Simulation summary

r2SCAN meta-GGA predicts that orthorhombic Cd₂MgO₄Zn (space group Pmmm, #47) has a Cd–neighbour distance averaged over the 6 closest atoms of 2.261 Å.

DFT (PBEsol) predicts that monoclinic Cd₂O₃Zn (space group C2/m, #12) has a Cd–neighbour distance averaged over the 6 closest atoms of 2.336 Å.